DFT results

[r2SCAN] Mg diffusion along the Σ11 symmetric tilt grain boundary of fcc Rh with boundary plane (113) and tilt axis [1-10] (remark: this method missed its lab check): ΔE for moving the solute from its most stable bulk Rh site to the segregation site (negative = downhill) = -0.20 eV